DFT results

crystal & symmetry & method & permittivity at 633 nm (ε1) & permittivity at 633 nm (ε2) \\
\hline
AlLa6Si2 & Immm & r2SCAN & -2.3 & 22 \\
AgPt3P & C2/m & r2SCAN & -2.0 & 16 \\
Au2PdO4 & P4/ncc & r2SCAN & 5.8 & 7.9 \\
In3CuPd2Sc3 & P-62m & r2SCAN & -3.5 & 24 \\
La2AsBr2 & P-3m1 & r2SCAN+rVV10 & 3.3 & 1.8 \\
BaCuZn & P-6m2 & r2SCAN & -12 & 10 \\
Cu6SrP2 & P4/mmm & r2SCAN & -2.8 & 13 \\
ZnRh2B & R3m & r2SCAN & -0.97 & 12 \\
Au3Rh3Sc2 & Pmmm & r2SCAN & 12 & 36 \\
WTaSe4 & P-6m2 & r2SCAN+rVV10 & 12 & 4.0 \\
iron diboride (FeB2) & P6_3/mmc & r2SCAN & 12 & 19 \\
RhRuKAs2 & I-4m2 & r2SCAN & 9.4 & 13 \\
AgPtPd2 & Cmmm & r2SCAN & -13 & 15 \\
Rh6WV & P-6m2 & r2SCAN & 14 & 58 \\
NaBiSn2S4 & Fmm2 & r2SCAN & 15 & 12 \\
Ga7Ti3 & C2/m & r2SCAN & 4.0 & 25 \\
fcc potassium & - & r2SCAN & -3.4 & 0.27 \\
BaAgSb2 & P4/nmm & r2SCAN+rVV10 & 0.40 & 3.6 \\
Mg2GaAl3 & R-3m & r2SCAN & -35 & 32 \\
SnGaMg14 & P4/mmm & r2SCAN & -29 & 15 \\
Al8Cu3Y3 & Immm & r2SCAN & 3.4 & 28 \\
Ga10ZnLa2 & I4/mmm & r2SCAN & -6.2 & 28 \\
ZrTiAs & I4/mmm & r2SCAN & 0.27 & 19 \\
Ti4PdZn5 & P4/mmm & r2SCAN & -2.3 & 20 \\
Ga4IrRu2Sr & R-3m & r2SCAN & 0.80 & 13 \\
BaMg3Pd & Pm-3m & r2SCAN & 3.0 & 13 \\
PdMgLaGe2 & I-4m2 & r2SCAN & 3.6 & 15 \\
Au2PdSrGe & Imm2 & r2SCAN & -3.5 & 14 \\
YCu6Al6 & Immm & r2SCAN & -0.03 & 20 \\
LaSc2Pd3 & P4/mmm & r2SCAN & -6.2 & 11 \\
GaAu8Cu6 & R-3 & r2SCAN & -13 & 7.4 \\
SrPd3In2 & P6/mmm & r2SCAN & -9.8 & 13 \\